DFT results

r²SCAN+U predicts that orthorhombic Mn3VO8 [Cmc21] has a V/N of 10 Å³ per atom.
r2SCAN meta-GGA gives orthorhombic KPO2F2 (potassium difluorophosphate) [Pnma] a n(K 3p) per atom summed over filled states of 6.0, a K 3p-band center vs. VBM (occupied states) of -10.36 eV, a n(P 3p) per atom summed over filled states of 1.1, a P 3p-band center vs. VBM (occupied states) of -4.51 eV, a n(O 2p) per atom summed over filled states of 5.0 and an O 2p-band center vs. VBM (occupied states) of -1.56 eV.
r2SCAN meta-GGA predicts that La2Mg3Al [R-3m] has a La-site Vzz of -9.65 ×10²¹ V/m², a quadrupole asymmetry parameter for lanthanum of 0.00, a modulus of the lanthanum nuclear quadrupole coupling e²Qq/h of 48.1 MHz, a position of the highest-frequency peak in the lanthanum NQR spectrum of 10.3 MHz, a Mg-site Vzz of -0.62 ×10²¹ V/m² and a quadrupole asymmetry parameter for magnesium of 0.90.
r2SCAN meta-GGA gives orthorhombic Sc5TeSe4 [Immm] an average Bader volume of Sc of 11.8 Å³, an average Bader volume of Te of 35.4 Å³ and an average Bader volume of Se of 29.8 Å³.